First-principles data

According to PET-OMat-S (machine-learned potential), ordered LaPdZn0.5Hg0.5Ga2 in C222 has an enthalpy of formation of -0.62 eV/atom. According to BEEF-vdW, ordered BeTe0.75Se0.25 in Amm2 has an enthalpy of formation of -0.35 eV/atom. According to DFT-PBEsol, RbClF6 in R-3m has an enthalpy of formation of -1.29 eV/atom. According to vdW-DF-cx, Hf2TaC3 in I4/mmm (remark: doubtful: it includes the strain energy of another functional's geometry) has an enthalpy of formation of -0.99 eV/atom. According to DFT-PBEsol, LiSbTe2 in P4mm has an enthalpy of formation of -0.42 eV/atom. At the DFT-PBEsol level, ordered Y2Mg0.5Zn0.5 in P4/mmm shows an enthalpy of formation of -0.13 eV/atom. According to DFT-PBEsol, NaLaOsH6 in F-43m has an enthalpy of formation of -0.54 eV/atom. According to DFT (LDA), Li3VTe4 in P-43m has an enthalpy of formation of -0.54 eV/atom.